Simulation summary

PBEsol run on HfSi₂O₆ in C222, No. 21 finished: calculated smallest valence-to-conduction band gap at the same k-point = 5.303 eV
r2SCAN run on ZrHfGe₂O₈ in I4̄, No. 82 finished: calculated smallest valence-to-conduction band gap at the same k-point = 4.649 eV
PBE+D3(BJ) run on Hf₃SSe₅ in P3m1, No. 156, under 1 GPa pressure (remark: without LO-TO splitting) finished: highest optical phonon frequency at Γ = 307 cm-1
PBEsol run on NiCo₃Si₈ in Pmmm, No. 47, uniaxial strain ∥ [100]: +4.5%, transverse dimensions constant finished: calculated Eg = 0.0 eV